Computed values

With LAK on r²SCAN geometries, we obtain for a Ga atom (bonded to 4 O; to 5 O without the defect; 2.36 Å from the defect) at an O vacancy (charge 0; the missing O was bonded to 2 In and 1 Ga; nearest metals In at 1.7 Å, In at 2.1 Å, Ga at 2.4 Å, Ga at 3.1 Å and Ga at 3.4 Å) in InGaZnO4 quenched into the amorphous state at 270 K ps⁻¹ (remark: such values missed their lab check; a learned potential made the glass; the structure isn't a minimum in HSE06) a ⁷¹Ga quadrupolar coupling constant C_Q of -19.1 MHz.